First-principles data

## TiNiSi-type TiPtGe
PET-OMat-S (machine-learned potential) results
remark: without LO-TO splitting
highest optical phonon frequency at Γ: 288 cm⁻¹